DFT results

Calculations on silicon disulfide [Pna21] ((001) in-plane biaxial strain of +1.5%) with DFT-HSE06 yield a lattice constant a of 5.983 Å, a lattice constant b of 7.995 Å, a lattice constant c of 5.783 Å, a density of 2.214 g/cm³, a mean distance to the nearest neighbour of 2.130 Å and a shortest distance from S to its first shell of neighbours of 2.130 Å. As measured, unstrained SiS2 (Ibam) has a density of 2020 kg/m³ (298 K). Calculations on HgAlSBr [P3m1] with r²SCAN+D3(BJ) yield a hole mass (harmonic mean over directions) of 0.618 m_e. With PET-OMAD-S (machine-learned potential), we obtain for Cs2Ba2AsSb [P4mm] a shear modulus (Hill average) of 3.71 GPa, a Young's modulus (Hill average) of 10.20 GPa, an elastic constant C11 of 23.83 GPa, an elastic constant C12 of 3.43 GPa, an elastic constant C13 of 10.90 GPa and an elastic constant C33 of 23.92 GPa. Calculations on Ba4SrTe5 [R-3m] (+1.2% uniaxial strain along [0001]) with DFT-PBEsol yield a volume of 40.8 Å³/atom.